DFT results

Crystal, Space group, System, Theory, Lowest zone-centre optic mode frequency (negative when imaginary) [cm^-1]
Mg2CdZnO4, P4mm, -, RPBE, 103.3
LiSbSe2, -, "freestanding sheet, +2% in-plane biaxial strain", PBEsol, -74.00